DFT results

1. monoclinic HfO2(-111) hydroxylated to 2.3 bridged and 2.3 terminal OH groups/nm², Cl atom (bonded to Hf, and to Hf of the surface) of intact adsorbed HfCp2Cl2, adsorbed at a surface density of 0.76 × 10¹⁴ per cm²: r2SCAN ΔSCF on r2SCAN+rVV10 geometries (remark: its lab check passed, but had no case like this) Cl 2p3/2 core ionization energy (relative to the vacuum level of the surface with no adsorbate, calibrated using one experimental peak) 203.42 eV
2. amorphous SiO2 with a surface fluorine density of 4.1 nm⁻², Cl atom (bonded to Al; one of 3 alike) of intact adsorbed AlCl3, adsorbed at a surface density of 0.69 × 10¹⁴ per cm²: HSE06 ΔSCF on r2SCAN+rVV10 geometries (remark: its lab check passed, but had no case like this; one small patch, and a learned potential made the glass; the surface is metastable, as it has a lower form) Cl 2p3/2 core ionization energy (relative to the vacuum level of the surface with no adsorbate, calibrated using one experimental peak) 204.76 eV